HSE run on Au [Fm-3m], (11-20) surface, 10.3 Å film finished: E_vac − E_F = 4.9 eV [measured: Au (Fm-3m): work function 5.32 eV]
r2SCAN+SOC run on La2Rh3Ge [R-3m, no. 166], point defect In_{Ge}, 1 in 4 finished: substitution energy = 0.7 eV